Compound	Method	Remark	Log10 of the forward rate constant in s⁻¹ (200 °C)	Log10 of the forward rate constant in s⁻¹ (300 °C)	Log10 of the forward rate constant in s⁻¹ (400 °C)
dissociation of adsorbed P2 into 2 P adatoms on the Si-terminated Mo₃Si(110) surface	harmonic transition-state theory on r2SCAN+rVV10//rev-vdW-DF2	the same calculation in rev-vdW-DF2 missed its lab check on barriers; a bond is so stretched that an adsorbate may be little more than its pieces	9.9	10.4	10.7